{"formula": "InAlP2", "sg": "P-4m2", "case": "Sc on In's site", "xc": "hybrid DFT (HSE06)", "distance between Sc and its nearest neighbor P in the 0 charge state [Å]": 2.53, "Sc displacement from the ideal lattice site, charge state 0 [Å]": 0.01}